[r²SCAN] scandium at the [1-10] tilt Σ3 (111) symmetric coincidence-site-lattice grain boundary in BCC Mo, solute on the Mo site 1.9 Å away from the interface plane, boundary area of 0.69 nm² per solute atom (remark: this method missed its lab check): solute binding energy relative to a substitutional site in bulk Mo, negative if bound = -0.43 eV